Computed values

r2SCAN meta-GGA predicts that orthorhombic Cd10 S1 Se8 Te1 in C222, No. 21 (remark: doubtful: it includes the strain energy of another functional's geometry) has an alloy formation enthalpy from the I-4m2 parent compounds Cd5Se4Te and Cd5Se4S of 0.453 meV atom⁻¹.